Compound & System & Method & Remark & Result \\
\hline
one additional S atom incorporated in an amorphous WN matrix & in one cell, at the most stable site, with nearby atoms W 2.50, W 2.52, W 2.53, W 2.59, N 2.63, W 2.65, N 2.70, W 2.77, N 2.80 Å away & r2SCAN & a learned potential made the glass & vibrational frequency ν$_{min}$ of S (lowest of 3 modes, fixed host) 241 1/cm; S vibrational frequency (host atoms fixed, middle of three modes) 317 1/cm; highest of the three S vibrational frequencies with host atoms fixed 351 1/cm \\
atomic S on the Si-terminated MnP-type RhSi(011) surface & axes b < a < c, 1.3 S atoms/nm², most stable site & rev-vdW-DF2 & - & vibrational wavenumber of S in the frozen host (lowest of its three modes) 187 1/cm; middle of the three vibrational frequencies of S (host atoms fixed) 200 1/cm; highest of the three vibrational frequencies of S (host atoms fixed) 339 1/cm \\
transition state for S diffusion into Al-terminated Al$_3$Ta(110) & 1.4 S atoms/nm², between its most stable site on the surface and that 2.15 to 5 Å deep & rev-vdW-DF2 & the saddle leads to a state with a displaced host atom & frozen-host vibration frequency of the sulfur atom for the softer of its two modes transverse to the path 302 1/cm; S vibrational frequency (higher of two transverse modes, frozen lattice) 343 1/cm \\
atomic S on the Rh(110) surface & 1.6 S atoms/nm², most stable site & rev-vdW-DF2 & - & vibrational wavenumber of S in the frozen host (lowest of its three modes) 88 1/cm; middle of the three vibrational frequencies of S (host atoms fixed) 136 1/cm; highest of the three vibrational frequencies of S (host atoms fixed) 284 1/cm \\